{"compound": "clean Si0.25Ge0.75(001)-(2×1) surface", "system": "band of the symmetric B-H stretch of BH2 bonded to Si (one mode per cell) at the reacting site after the step BH3(g) → BH2* + H* (at the two atoms of one dimer (bare Si and bare Si)), supercell cross-section 2.5 nm²", "method": "r²SCAN+rVV10", "remark": "not checked against measurements; the product may have lower forms", "infrared band strength per cell for out-of-plane polarisation [km/mol]": 27}
{"compound": "surface reaction TaCl5_ad → TaCl4_ad + Cl_ad on Si-terminated TaSi2(10-12) in the presence of 17.7 coadsorbed Ta per nm²", "system": "cell cross-section 1.53 nm^2", "method": "r²SCAN+rVV10//rev-vdW-DF2", "remark": "the same calculation in rev-vdW-DF2 missed its lab check on clean surfaces' barriers; the surface itself rearranges; an adsorbed state may be short-lived; it may split as it lands; the layer has a lower arrangement that the search missed", "activation barrier relative to the adsorbed reactant [eV]": 0.13}
{"compound": "one H atom on free-standing monolayer h-BN with a single B vacancy", "method": "r²SCAN+rVV10", "remark": "r2SCAN+rVV10 missed the one such barrier measured; the top is no saddle, but the path's highest minimum; only between two bound sites, not for getting free; leaving the opening costs more", "Ea for sheet penetration from the landing site [eV]": 0.00}
{"compound": "Zn(OH)(H2O)2-TeH(aq)", "system": "dash indicates the target bond, before onset of attack", "method": "ωB97M-V/SMD//B3LYP-D4", "Zn-Te WBO (bond to leaving group)": 0.44, "net atomic charge of the zinc centre from intrinsic atomic orbitals [e]": 1.42, "q_IAO(leaving Te) [e]": -0.66, "orbital energy of the HOMO [eV]": -8.039, "orbital energy of the possibly diffuse LUMO [eV]": 0.614}
{"compound": "orthorhombic dinickel silicide", "space_group": "Pnma, No. 62", "system": "Pt diffusing by the vacancy mechanism, replacing nickel, paired with a nickel vacancy, b the shortest and c the longest axis", "method": "PBEsol on r²SCAN geometries", "remark": "not checked against measurements", "binding energy of the solute–vacancy pair (positive values mean binding) [eV]": 0.19}
{"compound": "hexagonal titanium", "space_group": "P6_3/mmc, No. 194", "system": "freestanding 0.76-nm-thick (10-10)-oriented thin film, conduction along [1-210] at 300 K, 6 layers of atoms, each face ending in Ti and cut 0.85 Å above the layer beneath", "method": "RPBE on rescaled r²SCAN geometries", "remark": "not checked against measurements; a lower magnetic state may have been missed; the relaxation wasn't fully converged; functionals differ widely on its moments", "Sharvin conductance per width GSh/W at a Fermi-level offset of -0.2 eV [G₀/nm]": 7.64, "Sharvin conductance per width GSh/W at a Fermi-level offset of -0.1 eV [G₀/nm]": 8.46, "Sharvin conductance per width GSh/W at a Fermi-level offset of +0.1 eV [G₀/nm]": 8.88, "Sharvin conductance per width GSh/W at a Fermi-level offset of +0.2 eV [G₀/nm]": 9.34}
{"compound": "amorphous In-Ga-Zn oxide (In:Ga:Zn = 5:1:6)", "system": "Zn atom (bonded to 5 O at 1.96 to 2.26 Å), defect-free, quenched sample 5", "method": "LAK on r²SCAN geometries", "remark": "such values missed their lab check; a learned potential made the glass", "C_Q (e²qQ/h) of ⁶⁷Zn [MHz]": -22.7}
{"compound": "N-terminated (10-11) surface of epsilon-phase TaN containing one S-on-Ta point defect at a depth of 3.3 Å", "method": "rev-vdW-DF2", "remark": "this method missed its lab check on pure metals", "reaction energy for substituting S for Ta, consuming H2S(g) and releasing H2(g) and Ta(s) [eV]": 4.97}